Calculated properties

When Li2HfBr6 (P-31m) is calculated with MGGAC (remark: doubtful), the effective mass of electrons is 3.08 m0.
When Sn2Ge2STeSe2 (Pm) is calculated with rVV10, the bulk modulus B0 is 27 GPa.
We ran HSE06 on Co4Si (I4/m) (-0.5% uniaxial strain along [001]) and found that its magnetic moment is 1.38 Bohr magnetons per atom.
We ran HSE06 on CoPd7 (Fm-3m) and found that its density of states within about 0.2 eV of the Fermi energy is 0.485 states/eV per atom, its spin polarisation of the electronic states near the Fermi level is -67.28 % and its largest on-site spin moment is 2.586 μB.